Simulation summary

With SevenNet-0 (machine-learned potential), we obtain for a neutral vacancy on the F sublattice (site 6 of 6) in AuSb<sub>2</sub>F<sub>12</sub> in P-1 (pure-element reservoirs, 30-atom supercell) (remark: doubtful: it includes the strain energy of another functional's geometry) a formation enthalpy of 2.29 eV.

Calculations on a neutral vacancy on the As sublattice in BiSc<sub>4</sub>AsSe<sub>2</sub> in P2/m (pure-element reservoirs, 32-atom supercell) with SevenNet-l3i5 (machine-learned potential) yield a formation enthalpy of 3.48 eV.

Calculations on a neutral Cr-on-Pt antisite (12-fold site) in Pt<sub>5</sub>CrP in P4/mmm (pure-element reservoirs, 28-atom supercell) with GGA-PBEsol (remark: doubtful) yield a formation enthalpy of 0.29 eV.

Calculations on a neutral vacancy on the Zr sublattice in WV<sub>3</sub>Zr<sub>2</sub> in R-3m (pure-element reservoirs, 24-atom supercell) with BEEF-vdW (remark: doubtful: it includes the strain energy of another functional's geometry) yield a formation enthalpy of 4.80 eV.

With r²SCAN, we obtain for a neutral vacancy on the Ta sublattice (next to 10 Co, 3 Ni and 3 Ta) in NiCo<sub>8</sub>MoTa<sub>2</sub> in P3m1 (pure-element reservoirs, 36-atom supercell) a formation enthalpy of 2.88 eV.

Calculations on a neutral Sr-on-Ca antisite (next to 4 Ba, 6 Ca and 2 Sr) in Ca<sub>8</sub>Sr<sub>3</sub>Ba<sub>3</sub> in P-1 (pure-element reservoirs, 28-atom supercell) with r²SCAN+SOC (remark: doubtful: it includes the strain energy of another functional's geometry) yield a formation enthalpy of 0.01 eV.

Calculations on a neutral vacancy on the Pd sublattice in AgPd<sub>2</sub>W in P4/mmm (pure-element reservoirs, 32-atom supercell) with HSE (remark: doubtful: it includes the strain energy of another functional's geometry) yield a formation enthalpy of 2.34 eV.

With r²SCAN, we obtain for a neutral Mg-on-Zn antisite in ZnPd<sub>2</sub>Mg in I4/mmm (pure-element reservoirs, 32-atom supercell) a formation enthalpy of -0.16 eV.

With r²SCAN, we obtain for a neutral vacancy on the Nb sublattice (6-fold site) in Nb<sub>4</sub>Ba<sub>5</sub>LiO<sub>15</sub> in R-3m (pure-element reservoirs, 25-atom supercell) a formation enthalpy of 15.41 eV.

Calculations on a neutral Si vacancy (site 3 of 9) in Sn2GeSi9 in P3m1 (48-atom cell, from the pure elements) with r²SCAN yield a formation enthalpy of 2.12 eV.

Calculations on neutral interstitial Ba in cubic barium disilicide (in the silicon-rich limit, using a cell of 24 atoms) with r²SCAN yield a formation enthalpy of 5.05 eV.

Calculations on a neutral vacancy on the Te sublattice in NaRb<sub>5</sub>O<sub>2</sub>Te in P4/mmm (pure-element reservoirs, 36-atom supercell) with MACE-MPA-0 (machine-learned potential) yield a formation enthalpy of 3.09 eV.